O vacancy near the amorphous Al2O3/amorphous InGa3Zn2O8 interface, site with 1 Ga and 2 Zn neighbors in amorphous InGa3Zn2O8, 2.6 Å away from interface 1
functional: HISS
remark: one site in one model; the glass itself may hold the carrier; includes a wider rearrangement of the stack; not converged with the cell's size; a lower structure may be missing; the same calculation in HSE06 missed its lab check
transition level above valence band of amorphous InGa3Zn2O8 (+2/0): 3.20 eV

O vacancy near the amorphous HfO2/amorphous InGa3Zn2O8 interface, site with 1 Ga and 3 In neighbors in amorphous InGa3Zn2O8, 4.0 Å away from interface 2
functional: hybrid DFT (HSE06)
remark: one site in one model; one charge is only metastable; the glass itself may hold the carrier; the defect moves or rebonds away from this site; includes a wider rearrangement of the stack; not converged with the cell's size; a lower structure may be missing; this method missed its lab check
transition level above valence band of amorphous InGa3Zn2O8 (+2/+1): 3.05 eV
transition level below conduction band of amorphous InGa3Zn2O8 (+2/+1): -0.19 eV
transition level above valence band of amorphous HfO2 (+2/+1): 2.86 eV
transition level below conduction band of amorphous HfO2 (+2/+1): 2.69 eV